Q: What does PW91 give for neutral interstitial hydrogen in Ruddlesden–Popper Sr3Ir2O7 (space group Ccce, #68) (48-atom simulation cell)?
A: The N(E) within ~0.4 eV of EF is 0.455 states/eV per atom.